PBEsol on HSE06 geometries run on HfZrO4 (Pc), La on Zr's site next to interstitial H, polar orthorhombic phase, Hf and Zr in alternate (001) planes, charge -1, spin 1/2, about C1 symmetry, nucleus: Zr with 7 O at 2.08 to 2.21 Å, 3.29 Å from the atom with the most spin (remark: hardly checked against measurements for such a metal; this charge is never the stable one; the orbital term is left out, and may be large; the isotropic part lacks core polarization) finished: ⁹¹Zr dipolar hyperfine term T (A∥ = a_iso + 2T) = -5.17 MHz
PBEsol on HSE06 geometries run on monoclinic ZrO2 (P21/c), Ge on Zr's site next to interstitial F, charge 0, spin 1/2, about C1 symmetry, nucleus: Zr with 7 O at 2.08 to 2.36 Å and 1 F at 2.15 Å, 2.21 Å from the atom with the most spin (remark: a lower, rearranged state exists; the isotropic part lacks core polarization) finished: ⁹¹Zr dipolar hyperfine term T (A∥ = a_iso + 2T) = 0.53 MHz